According to DFT-r2SCAN, a lacunar spinel GaS8Ti4(001) slab (9.8 Å thick film) has an average nearest-neighbor distance of 2.317 Å, a film thickness (nucleus to nucleus) of 7.921 Å and a shortest interatomic distance of 2.236 Å.